DFT results

[DFT (r2SCAN)] a-In–Ga–Zn–O with cation ratio In:Ga:Zn = 2:1:1, O atom (bonded to 2 In and 1 Ga; 3.14 Å from the defect) at interstitial H (charge -1; as a hydroxyl; nearest metals Ga at 2.4 Å, In at 2.5 Å, In at 2.6 Å, Zn at 2.7 Å and In at 3.0 Å) (remark: not checked against measurements; a learned potential made the glass; it may ionize in a larger cell; metals trap two of the electrons, and in HSE06 such forms are almost never as stable as charge +1; without the cell's charged background, about 0.2 eV higher per unit of positive charge; with the core hole its sign may differ): O 1s binding energy shift in the initial-state approximation, relative to the O mean in the pristine film = -0.13 eV, initial-state O 1s core-level binding energy shift relative to the same atom in the defect-free structure = -0.02 eV
[DFT (r2SCAN)] amorphous InGaZnO4 of low density (5.24 g/cm³), O atom (bonded to 3 In and 1 Ga; 3.06 Å from the defect) at interstitial H (charge +1; as a hydroxyl; nearest metals Zn at 2.4 Å, Zn at 2.4 Å, In at 2.7 Å, In at 2.7 Å and In at 2.7 Å) (remark: not checked against measurements; a learned potential made the glass; without the cell's charged background, about 0.2 eV higher per unit of positive charge; with the core hole its sign may differ): O 1s binding energy shift in the initial-state approximation, relative to the O mean in the pristine film = 0.05 eV, initial-state O 1s core-level binding energy shift relative to the same atom in the defect-free structure = 0.04 eV
[DFT (r2SCAN)] amorphous In-Ga-O with In:Ga = 3:1, O atom (bonded to 2 In and 1 Ga; 2.67 Å from the defect) at interstitial H (charge -1; as H on metal; nearest metals In at 1.8 Å, In at 1.9 Å, Ga at 2.8 Å, Ga at 3.0 Å and Ga at 3.7 Å) (remark: not checked against measurements; a learned potential made the glass; usually not the lowest form at this charge; without the cell's charged background, about 0.2 eV higher per unit of positive charge; with the core hole its sign may differ): O 1s binding energy shift in the initial-state approximation, relative to the O mean in the pristine film = -0.48 eV, initial-state O 1s core-level binding energy shift relative to the same atom in the defect-free structure = -0.36 eV
[DFT (r2SCAN)] amorphous In-Zn-O with In:Zn = 1:2, O atom (bonded to 1 In and 2 Zn; to 2 In and 2 Zn without the defect; 3.82 Å from the defect) at an O vacancy holding two H (charge +2; as one H on metal and a hydroxyl; the missing O was bonded to 2 In and 2 Zn; nearest metals Zn at 2.0 Å, In at 2.1 Å, In at 2.6 Å, Zn at 3.0 Å and Zn at 3.0 Å) (remark: not checked against measurements; a learned potential made the glass; without the cell's charged background, about 0.2 eV higher per unit of positive charge; with the core hole its sign may differ): O 1s binding energy shift in the initial-state approximation, relative to the O mean in the pristine film = 0.23 eV, initial-state O 1s core-level binding energy shift relative to the same atom in the defect-free structure = -0.13 eV
[DFT (r2SCAN)] a-In–Ga–Zn–O with cation ratio In:Ga:Zn = 4:2:3, O atom (bonded to 2 In and 2 Zn; 3.38 Å from the defect) at interstitial H (charge -1; as H on metal; nearest metals In at 1.8 Å, In at 2.1 Å, Zn at 2.5 Å, Ga at 2.5 Å and Zn at 3.2 Å) (remark: not checked against measurements; a learned potential made the glass; usually not the lowest form at this charge; without the cell's charged background, about 0.2 eV higher per unit of positive charge; with the core hole its sign may differ): O 1s binding energy shift in the initial-state approximation, relative to the O mean in the pristine film = 0.12 eV, initial-state O 1s core-level binding energy shift relative to the same atom in the defect-free structure = -0.05 eV
[DFT (r2SCAN)] amorphous Ga-Zn-O with Ga:Zn = 5:1, O atom (neighbours Ga at 1.88 Å (which has 5 O), Ga at 1.88 Å (4 O), Ga at 1.97 Å (5 O)), non-defective cell, melt-quench realization 1 (remark: not checked against measurements; a learned potential made the glass): O 1s binding energy shift in the initial-state approximation, relative to the O mean in the pristine film = 0.33 eV
[DFT (r2SCAN)] amorphous In-Ga-Zn oxide (In:Ga:Zn = 2:1:3), O atom (bonded to 2 In and 2 Zn; 3.27 Å from the defect) at an O vacancy holding two H (charge +2; as one H on metal and a hydroxyl; the missing O was bonded to 1 In and 2 Zn; nearest metals Zn at 1.9 Å, In at 2.2 Å, Zn at 2.4 Å, In at 3.1 Å and Zn at 3.6 Å) (remark: not checked against measurements; a learned potential made the glass; without the cell's charged background, about 0.2 eV higher per unit of positive charge; with the core hole its sign may differ): O 1s binding energy shift in the initial-state approximation, relative to the O mean in the pristine film = 0.48 eV, initial-state O 1s core-level binding energy shift relative to the same atom in the defect-free structure = 0.03 eV
[DFT (r2SCAN)] a-In–Ga–Zn–O with cation ratio In:Ga:Zn = 1:3:2, O atom (bonded to 1 In, 1 Ga and 2 Zn; 2.79 Å from the defect) at an O vacancy holding one H (charge -1; as H on metal; the missing O was bonded to 1 In, 1 Ga and 1 Zn; nearest metals Zn at 1.5 Å, Ga at 1.6 Å, In at 2.4 Å, Ga at 3.1 Å and Zn at 3.3 Å) (remark: not checked against measurements; a learned potential made the glass; the structure isn't a minimum in HSE06; metals trap two of the electrons, and in HSE06 such forms are almost never as stable as charge +1; without the cell's charged background, about 0.2 eV higher per unit of positive charge; with the core hole its sign may differ): O 1s binding energy shift in the initial-state approximation, relative to the O mean in the pristine film = 0.12 eV, initial-state O 1s core-level binding energy shift relative to the same atom in the defect-free structure = -0.02 eV
[DFT (r2SCAN)] amorphous Ga-Zn oxide (Ga:Zn = 1:5), O atom (bonded to 4 Zn; 3.13 Å from the defect) at an O vacancy holding two H (charge 0; as two H on metals; the missing O was bonded to 4 Zn; nearest metals Zn at 1.7 Å, Zn at 1.8 Å, Zn at 2.8 Å, Zn at 2.9 Å and Zn at 3.7 Å) (remark: not checked against measurements; a learned potential made the glass; with the core hole its sign may differ): O 1s binding energy shift in the initial-state approximation, relative to the O mean in the pristine film = -0.07 eV, initial-state O 1s core-level binding energy shift relative to the same atom in the defect-free structure = 0.13 eV
[DFT (r2SCAN)] amorphous In-Ga-Zn oxide (In:Ga:Zn = 3:1:2), O atom (neighbours Ga at 1.88 Å (which has 4 O), Zn at 1.94 Å (4 O), Ga at 2.07 Å (5 O)), defect-free, quenched sample 4 (remark: not checked against measurements; a learned potential made the glass): O 1s binding energy shift in the initial-state approximation, relative to the O mean in the pristine film = -0.07 eV
[DFT (r2SCAN)] amorphous In-Ga-Zn oxide (In:Ga:Zn = 2:3:1), O atom (bonded to 1 In and 2 Ga; to 1 In, 2 Ga and 1 Zn without the defect; 3.82 Å from the defect) at an O vacancy (charge +2; the missing O was bonded to 1 In and 2 Ga; nearest metals In at 2.2 Å, Ga at 2.2 Å, Ga at 2.3 Å, In at 3.4 Å and Zn at 3.4 Å) (remark: not checked against measurements; a learned potential made the glass; without the cell's charged background, about 0.2 eV higher per unit of positive charge; with the core hole its sign may differ): O 1s binding energy shift in the initial-state approximation, relative to the O mean in the pristine film = 0.38 eV, initial-state O 1s core-level binding energy shift relative to the same atom in the defect-free structure = 0.19 eV
[DFT (r2SCAN)] a-In–Ga–Zn–O with cation ratio In:Ga:Zn = 1:3:6, O atom (neighbours Zn at 1.93 Å (which has 4 O), Zn at 2.02 Å (5 O), Zn at 2.05 Å (4 O), In at 2.12 Å (5 O)), non-defective cell, melt-quench realization 3 (remark: not checked against measurements; a learned potential made the glass): O 1s binding energy shift in the initial-state approximation, relative to the O mean in the pristine film = -0.68 eV
[DFT (r2SCAN)] a-In–Ga–Zn–O with cation ratio In:Ga:Zn = 2:1:2, O atom (bonded to 3 In; 3.89 Å from the defect) at an O vacancy holding one H (charge -1; as H on metal; the missing O was bonded to 1 In, 1 Ga and 1 Zn; nearest metals Ga at 1.8 Å, Zn at 2.0 Å, In at 2.5 Å, Zn at 3.0 Å and Zn at 3.3 Å) (remark: not checked against measurements; a learned potential made the glass; it may ionize in a larger cell; metals trap two of the electrons, and in HSE06 such forms are almost never as stable as charge +1; includes a lasting rearrangement of the glass; without the cell's charged background, about 0.2 eV higher per unit of positive charge; with the core hole its sign may differ): O 1s binding energy shift in the initial-state approximation, relative to the O mean in the pristine film = -0.53 eV, initial-state O 1s core-level binding energy shift relative to the same atom in the defect-free structure = 0.17 eV
[DFT (r2SCAN)] amorphous In-Zn oxide (In:Zn = 1:5), O atom (bonded to 4 Zn; 3.74 Å from the defect) at interstitial H (charge -1; as a hydroxyl; nearest metals Zn at 2.3 Å, Zn at 2.3 Å, In at 2.5 Å, Zn at 2.6 Å and Zn at 2.6 Å) (remark: not checked against measurements; a learned potential made the glass; it may ionize in a larger cell; metals trap two of the electrons, and in HSE06 such forms are almost never as stable as charge +1; includes a lasting rearrangement of the glass; without the cell's charged background, about 0.2 eV higher per unit of positive charge; with the core hole its sign may differ): O 1s binding energy shift in the initial-state approximation, relative to the O mean in the pristine film = -0.01 eV, initial-state O 1s core-level binding energy shift relative to the same atom in the defect-free structure = -0.02 eV
[DFT (r2SCAN)] amorphous In-Ga-O with In:Ga = 1:2, O atom (bonded to 2 In and 1 Ga; 3.16 Å from the defect) at an O vacancy holding one H (charge +1; as H on metal; the missing O was bonded to 2 In and 1 Ga; nearest metals Ga at 1.9 Å, In at 2.2 Å, In at 2.4 Å, Ga at 3.0 Å and Ga at 3.4 Å) (remark: not checked against measurements; a learned potential made the glass; without the cell's charged background, about 0.2 eV higher per unit of positive charge; with the core hole its sign may differ): O 1s binding energy shift in the initial-state approximation, relative to the O mean in the pristine film = -0.11 eV, initial-state O 1s core-level binding energy shift relative to the same atom in the defect-free structure = 0.07 eV
[DFT (r2SCAN)] amorphous In-Zn-O with In:Zn = 1:3, O atom (bonded to 4 Zn; 3.84 Å from the defect) at interstitial H (charge +1; as a hydroxyl; nearest metals Zn at 2.3 Å, In at 2.7 Å, Zn at 2.7 Å, Zn at 2.8 Å and In at 2.8 Å) (remark: not checked against measurements; a learned potential made the glass; without the cell's charged background, about 0.2 eV higher per unit of positive charge; with the core hole its sign may differ): O 1s binding energy shift in the initial-state approximation, relative to the O mean in the pristine film = -0.06 eV, initial-state O 1s core-level binding energy shift relative to the same atom in the defect-free structure = 0.35 eV
[DFT (r2SCAN)] a-In–Ga–Zn–O with cation ratio In:Ga:Zn = 3:1:1, O atom (bonded to 3 In and 1 Ga; 3.12 Å from the defect) at interstitial H (charge -1; as a hydroxyl; nearest metals In at 2.5 Å, In at 2.6 Å, In at 2.7 Å, Zn at 2.8 Å and In at 2.8 Å) (remark: not checked against measurements; a learned potential made the glass; metals trap two of the electrons, and in HSE06 such forms are almost never as stable as charge +1; includes a lasting rearrangement of the glass; without the cell's charged background, about 0.2 eV higher per unit of positive charge; with the core hole its sign may differ): O 1s binding energy shift in the initial-state approximation, relative to the O mean in the pristine film = -0.02 eV, initial-state O 1s core-level binding energy shift relative to the same atom in the defect-free structure = 0.12 eV
[DFT (r2SCAN)] amorphous In-Ga oxide (In:Ga = 1:1), O atom (bonded to 4 In; 2.71 Å from the defect) at an O vacancy (charge +2; the missing O was bonded to 3 In; nearest metals In at 1.9 Å, In at 2.3 Å, In at 2.4 Å, In at 3.1 Å and Ga at 3.2 Å) (remark: not checked against measurements; a learned potential made the glass; without the cell's charged background, about 0.2 eV higher per unit of positive charge; with the core hole its sign may differ): O 1s binding energy shift in the initial-state approximation, relative to the O mean in the pristine film = 0.16 eV, initial-state O 1s core-level binding energy shift relative to the same atom in the defect-free structure = 0.30 eV
[DFT (r2SCAN)] glassy In2O3, O atom (bonded to 4 In; 3.40 Å from the defect) at interstitial H (charge +1; as a hydroxyl; nearest metals In at 2.7 Å, In at 2.7 Å, In at 2.7 Å, In at 2.8 Å and In at 2.9 Å) (remark: not checked against measurements; a learned potential made the glass; without the cell's charged background, about 0.2 eV higher per unit of positive charge; with the core hole its sign may differ): O 1s binding energy shift in the initial-state approximation, relative to the O mean in the pristine film = 0.20 eV, initial-state O 1s core-level binding energy shift relative to the same atom in the defect-free structure = 0.25 eV
[DFT (r2SCAN)] amorphous Ga-Zn-O with Ga:Zn = 1:2, O atom (neighbours Ga at 1.82 Å (which has 4 O), Zn at 1.93 Å (4 O), Zn at 1.93 Å (4 O); 3.33 Å from the defect) at an O vacancy holding one H (charge +1; as H on metal; the missing O was bonded to 1 Ga and 3 Zn; nearest metals Ga at 1.8 Å, Zn at 1.9 Å, Zn at 2.4 Å, Zn at 3.0 Å and Zn at 3.2 Å) (remark: not checked against measurements; a learned potential made the glass; without the cell's charged background, about 0.2 eV higher per unit of positive charge; with the core hole its sign may differ): O 1s binding energy shift in the initial-state approximation, relative to the O mean in the pristine film = -0.21 eV, initial-state O 1s core-level binding energy shift relative to the same atom in the defect-free structure = 0.29 eV
[DFT (r2SCAN)] a-In–Ga–Zn–O with cation ratio In:Ga:Zn = 1:4:1, O atom (bonded to 2 Ga and 1 Zn; 3.36 Å from the defect) at an O vacancy holding one H (charge -1; as H on metal; the missing O was bonded to 3 Ga; nearest metals Ga at 1.8 Å, Ga at 2.0 Å, Ga at 2.3 Å, In at 2.8 Å and Ga at 2.9 Å) (remark: not checked against measurements; a learned potential made the glass; metals trap two of the electrons, and in HSE06 such forms are almost never as stable as charge +1; includes a lasting rearrangement of the glass; without the cell's charged background, about 0.2 eV higher per unit of positive charge; with the core hole its sign may differ): O 1s binding energy shift in the initial-state approximation, relative to the O mean in the pristine film = -0.57 eV, initial-state O 1s core-level binding energy shift relative to the same atom in the defect-free structure = -0.53 eV
[DFT (r2SCAN)] a-In–Ga–Zn–O with cation ratio In:Ga:Zn = 5:1:3, O atom (bonded to 3 In; 3.38 Å from the defect) at an O vacancy holding one H (charge -1; as H on metal; the missing O was bonded to 1 Ga and 2 Zn; nearest metals In at 1.6 Å, In at 1.8 Å, Zn at 1.9 Å, Zn at 3.5 Å and In at 3.6 Å) (remark: not checked against measurements; a learned potential made the glass; it may ionize in a larger cell; metals trap two of the electrons, and in HSE06 such forms are almost never as stable as charge +1; without the cell's charged background, about 0.2 eV higher per unit of positive charge; with the core hole its sign may differ): O 1s binding energy shift in the initial-state approximation, relative to the O mean in the pristine film = -0.49 eV, initial-state O 1s core-level binding energy shift relative to the same atom in the defect-free structure = -0.07 eV
[DFT (r2SCAN)] amorphous In-Ga-Zn oxide (In:Ga:Zn = 1:1:2), O atom (of a hydroxyl; neighbours Zn at 2.10 Å (which has 4 O), In at 2.18 Å (6 O), In at 2.35 Å (5 O); H at 0.996 Å; 1.0 Å from the defect) at interstitial H (charge +1; as a hydroxyl; nearest metals Zn at 2.2 Å, Zn at 2.5 Å, In at 2.6 Å, In at 2.8 Å and In at 2.8 Å) (remark: not checked against measurements; a learned potential made the glass; without the cell's charged background, about 0.2 eV higher per unit of positive charge; with the core hole its sign may differ): O 1s binding energy shift in the initial-state approximation, relative to the O mean in the pristine film = 0.70 eV, initial-state O 1s core-level binding energy shift relative to the same atom in the defect-free structure = 1.23 eV
[DFT (r2SCAN)] a-In–Ga–Zn–O with cation ratio In:Ga:Zn = 4:1:1, O atom (bonded to 3 In and 1 Ga; 2.64 Å from the defect) at interstitial H (charge -1; as a hydroxyl; nearest metals Zn at 2.3 Å, Ga at 2.5 Å, In at 2.5 Å, Zn at 2.7 Å and Ga at 2.8 Å) (remark: not checked against measurements; a learned potential made the glass; it may ionize in a larger cell; metals trap two of the electrons, and in HSE06 such forms are almost never as stable as charge +1; without the cell's charged background, about 0.2 eV higher per unit of positive charge; with the core hole its sign may differ): O 1s binding energy shift in the initial-state approximation, relative to the O mean in the pristine film = -0.03 eV, initial-state O 1s core-level binding energy shift relative to the same atom in the defect-free structure = -0.09 eV